With DFT-r2SCAN, we obtain for the (21-30) surface of BaMnO3 in P63cm a surface energy γ of 0.83 J/m^2.
With r²SCAN+rVV10, we obtain for the (11$\bar{2}$0) GaZnSbTe surface in R3m a surface energy γ of 0.57 J/m^2.
With DFT-PBEsol, we obtain for the (2 0 1) Be$_4$OsFe$_5$Si$_6$ surface in P4/mmm (treated as non-magnetic) a surface energy γ of 2.32 J/m^2.
With r²SCAN+rVV10, we obtain for the (1 1 2) Hf$_2$Ge$_3$ surface in Pmmn a surface energy γ of 1.44 J/m^2.
With DFT-r2SCAN, we obtain for the (1 1 1) Al$_2$GaZn$_4$Au$_3$Li$_{10}$As$_{10}$ surface in C222 a surface energy γ of 0.53 J/m^2.
Calculations on the (1 0 0) OsNiZr$_2$Sb$_2$ surface in P$\bar{4}$m2 (treated as non-magnetic) with DFT-r2SCAN (remark: may be polar) yield a surface energy γ of 1.76 J/m^2.
Calculations on the (01$\bar{1}$8) ordered Cd$_{0.5}$Zn$_{0.5}$S surface in R3m with r²SCAN+rVV10 yield a surface energy γ of 0.59 J/m^2.
With DFT-r2SCAN, we obtain for the (11$\bar{2}$0) Tc$_3$Ge surface in P6$_3$/mmc a surface energy γ of 1.80 J/m^2.
With DFT-r2SCAN, we obtain for the (1 1 1) IrNaCs$_2$F$_6$ surface in Fm$\bar{3}$m a surface energy γ of 0.41 J/m^2.
Calculations on the (001) surface of Tb2OBr3 in C2/m with r²SCAN+rVV10 yield a surface energy γ of 0.22 J/m^2.
Calculations on the (1 0 0) P$_4$S$_6$ surface in P2$_1$/c with r²SCAN+rVV10 yield a surface energy γ of 0.14 J/m^2.
Calculations on the (0 0 1) PdZn$_2$HgO$_4$ surface in P2/m with DFT-r2SCAN (remark: may be polar) yield a surface energy γ of 1.22 J/m^2.
Calculations on the (20$\bar{2}$1) TiSi$_{15}$C$_{16}$ surface in P3m1 with DFT-r2SCAN (remark: may be polar) yield a surface energy γ of 3.30 J/m^2.
Calculations on the (010) surface of TeO2 in Fdd2 with DFT-r2SCAN yield a surface energy γ of 0.49 J/m^2.
With DFT-r2SCAN, we obtain for the (2 1 0) XA-type CoFe$_2$Si surface a surface energy γ of 2.51 J/m^2.
With DFT-PBEsol, we obtain for the (3 3 1) MoBeO$_4$ surface in F$\bar{4}$3m (remark: may be polar) a surface energy γ of 0.43 J/m^2.
With DFT-r2SCAN, we obtain for the (21$\bar{3}$0) Bi$_2$SnPbIn$_2$ surface in P$\bar{6}$m2 a surface energy γ of 0.34 J/m^2.
With DFT-r2SCAN, we obtain for the (1 1 1) sulvanite NbCu$_3$Te$_4$ surface (remark: may be polar) a surface energy γ of 0.57 J/m^2.
With DFT-r2SCAN, we obtain for the (2 1 1) MgSc$_3$C surface in Pm$\bar{3}$m a surface energy γ of 1.62 J/m^2.
With DFT-r2SCAN, we obtain for the (11-20) surface of SrTiO3 in R3c a surface energy γ of 1.17 J/m^2.
Calculations on the (10-17) surface of TlInS2 in R-3m with DFT-r2SCAN yield a surface energy γ of 0.27 J/m^2.
Calculations on the (1 1 2) Zn$_2$BaO$_3$ surface in Immm with DFT-r2SCAN yield a surface energy γ of 0.93 J/m^2.
Calculations on the (0 1 0) Bi$_3$BaO$_4$SeI surface in Pmn2$_1$ (same facet, different termination) with DFT-r2SCAN yield a surface energy γ of 0.38 J/m^2.
With DFT-r2SCAN, we obtain for the (1 0 0) NiBe$_2$O$_3$ surface in Cmc2$_1$ a surface energy γ of 1.09 J/m^2.
Calculations on the (2-1-12) surface of LiGaSi5As6 in P31m with DFT-r2SCAN yield a surface energy γ of 0.57 J/m^2.
With DFT-r2SCAN, we obtain for the (110) surface of Ta2ZnGa5 in P-4m2 a surface energy γ of 1.68 J/m^2.
With DFT-r2SCAN, we obtain for the (10-11) surface of Mo2SiAs in P-6m2 a surface energy γ of 2.03 J/m^2.
With DFT-r2SCAN, we obtain for the (2 0 $\bar{1}$) ordered NaGa$_{0.5}$Al$_{0.5}$Sn$_2$ surface in P2$_1$ (remark: perhaps lowered by a distortion) a surface energy γ of 0.57 J/m^2.
With DFT-r2SCAN, we obtain for the (10$\bar{1}$3) Hf$_2$B$_2$C surface in P6$_3$/mmc a surface energy γ of 2.95 J/m^2.
Calculations on the (3 2 1) AuSr$_2$Sb surface in Fm$\bar{3}$m with r²SCAN+rVV10 yield a surface energy γ of 0.74 J/m^2.
Calculations on the (1 0 7) In$_3$AuPd$_2$Ti$_3$Li$_2$ surface in I$\bar{4}$m2 with DFT-r2SCAN (remark: may be polar) yield a surface energy γ of 1.69 J/m^2.
With DFT-r2SCAN, we obtain for the AlCl3 (010) surface in Fddd, #70 a surface energy γ of 0.14 J/m^2.